DFT results

SiO2/Si(001) stack, Si atom (bonded to 4 Si at 2.34 to 2.37 Å; 4.4 Å from the defect's centre; 2.4 Å into the Si from the interface) at P on Si's site with added H (charge 0; 3.2 Å into the Si from the interface) in a stack by HSE06 ΔSCF (remark: atoms' shifts narrowly missed their lab check; one small model of the interface; the frozen core made Si's shifts 12% too large in test molecules) → Si 2p core-level shift relative to the mean binding energy inside defect-free Si -0.20 eV